DFT results

We ran r2SCAN+D3(BJ) on SnInZn<sub>8</sub>Cu<sub>10</sub> in I4/mmm, #139 (remark: doubtful: the cell and its end members may not have kept one structure) and found that its ΔH<sub>mix</sub> relative to Cu<sub>5</sub>Zn<sub>4</sub>In (P4/mmm) and Cu<sub>5</sub>Zn<sub>4</sub>Sn (P4/mmm) is -1.908 meV atom⁻¹.